{"compound": "H-covered Si(001)-2×1", "system": "band of the symmetric B-H stretch of BH2 bonded to two Si (one mode per cell) at the reacting site after the step BH3(g) + H* → BH2* + H2(g) (at a surface Si atom), 2.4 nm² cell", "method": "DFT-PBEsol", "remark": "the product may have lower forms", "ω_harm [cm-1]": 2419}
{"compound": "a-SiO2 (4.1 OH/nm²)", "system": "band of the N-C stretch of CH3 bonded to N (mixed with the C-C stretch of CH3 bonded to C; the 3rd highest in wavenumber of 3 such; 2 modes per cell) at the reacting site after the step O-H* + Hf(NEtMe)4 → O-Hf(NEtMe)3* + HNEtMe, 1.5 nm² per periodic cell", "method": "rev-vdW-DF2", "remark": "such values missed their lab check in r2SCAN+rVV10; one small patch, and a learned potential made the glass; the product may have lower forms", "intensity-weighted ⟨ν̃_harm⟩ [cm-1]": 986}